First-principles data

Crystal	System	Functional	Remark	Shortest edge of the pseudocubic cell [Å]	Middle edge of the pseudocubic cell [Å]	Longest edge of the pseudocubic cell [Å]
tetragonal (P42/nmc) Hf0.5Zr0.5O2	clamped to the polar phase's (111) plane at -1% biaxial strain, in its own lowest orientation, one quasi-random Hf16Zr16O64 cell	GGA-PBEsol	not checked against measurements	5.044	5.046	5.176
HfO2 + 12.5 at.% La + 12.5 at.% Ta (cation basis), orthorhombic Pbca, antipolar	fully relaxed Hf24La4Ta4O64 supercell, one special quasi-random structure	GGA-PBEsol	not checked against measurements	5.062	5.114	5.257
polar orthorhombic (Pca21) HfO2 with Ti on 6.25% of the cation sites	clamped to the polar phase's (111) plane at +1% biaxial strain, in its own lowest orientation, one quasi-random Hf30Ti2O64 cell	r²SCAN+rVV10	not checked against measurements	5.016	5.043	5.253
ZrO2 in the tetragonal P42/nmc phase with 6.25% titanium substitution on the cation sublattice	coherent with the (111) plane of the polar phase at +2% biaxial strain, in its own most stable orientation, one SQS supercell (Zr30Ti2O64)	r²SCAN+rVV10	not checked against measurements	5.083	5.103	5.253